DFT results

Formula  Symmetry  Case  Functional  Calculated bandgap [eV]
W₃S₂Se₄  P3m1  +0.5% uniaxial deformation along [11-20]  optB88-vdW  0.77